First-principles data

When Al grown pseudomorphically on the clean ZrN(100) surface is calculated with DFT-PBEsol (remark: the same calculation in r2SCAN+rVV10 missed its lab check on wetting), the differential formation energy per atom of monolayer 1, unstrained bulk metal reference (wetting if negative) is 0.06 eV, the layer 2 addition energy per atom, relative to the equilibrium bulk metal is 0.13 eV, the layer 3 addition energy per atom, relative to the equilibrium bulk metal is 0.18 eV, the areal energy cost of depositing the first monolayer from the bulk metal (negative if favorable) is 0.10 J m⁻² and the monolayer binding energy per adatom, relative to atoms in vacuum, for the first ML (> 0 if bound) is 3.75 eV.